Calculated properties

According to transition-state theory on ωB97M(2)//PBE0-D3(BJ), the gas-phase reaction AlMe2(tBu) → AlHMe2 + Me2C=CH2 (remark: not checked against measurements) has a log10 of the high-pressure rate constant in s⁻¹ (200 °C) of -2.7, a log10 of the high-pressure rate constant in s⁻¹ (300 °C) of 0.0 and a log10 of the high-pressure rate constant in s⁻¹ (400 °C) of 1.9.